* Cu<sub>4</sub>FeGa<sub>3</sub>Rh<sub>2</sub>O<sub>11</sub> (P3m1): r2SCAN+U formation energy -1.37 eV/atom
* Os<sub>12</sub>Ir<sub>5</sub>B<sub>17</sub> (P-6m2): r²SCAN density 16.05 g/cm³, energy above competing phases 36 meV/atom, cohesive energy 7.24 eV/atom, states at Fermi level 0.32 per eV per atom
* Na<sub>3</sub>CrO<sub>4</sub> (Pnma): r2SCAN+U (remark: the magnetic order is undecided) largest atomic moment 0.79 μB, magnetisation 0.10 T
* ordered Ba<sub>0.5</sub>Ca<sub>0.5</sub>Sn<sub>2</sub> (P-3m1): r²SCAN formation energy -0.58 eV/atom